First-principles data

amorphous In-Zn mixed oxide with a molar In-to-Zn ratio of 1:5, Zn atom (bonded to 4 O; 3.85 Å from the defect) at an O vacancy (charge +2; the missing O was bonded to 4 Zn; nearest metals Zn at 1.7 Å, Zn at 2.4 Å, Zn at 2.7 Å, Zn at 2.9 Å and In at 3.1 Å) / HSE06 on r2SCAN geometries (remark: such values missed their lab check; a learned potential made the glass; includes a lasting rearrangement of the glass) / ⁶⁷Zn NQCC (C_Q): 30.1 MHz
amorphous In-Zn mixed oxide with a molar In-to-Zn ratio of 1:2, Zn atom (bonded to 4 O; 2.24 Å from the defect) at interstitial H (charge -1; as a hydroxyl; nearest metals Zn at 2.2 Å, Zn at 2.2 Å, Zn at 2.6 Å, In at 2.7 Å and In at 2.9 Å) / LAK on r2SCAN geometries (remark: such values missed their lab check; a learned potential made the glass; it may ionize in a larger cell; metals trap two of the electrons, and in HSE06 such forms are almost never as stable as charge +1) / ⁶⁷Zn NQCC (C_Q): 22.3 MHz
amorphous Ga-Zn mixed oxide with a molar Ga-to-Zn ratio of 1:1, Zn atom (bonded to 4 O; 3.64 Å from the defect) at interstitial H (charge -1; as H on metal; nearest metals Zn at 1.7 Å, Zn at 1.8 Å, Zn at 2.3 Å, Zn at 2.4 Å and Zn at 2.7 Å) / HSE06 on r2SCAN geometries (remark: such values missed their lab check; a learned potential made the glass; usually not the lowest form at this charge; includes a lasting rearrangement of the glass) / ⁶⁷Zn NQCC (C_Q): 12.0 MHz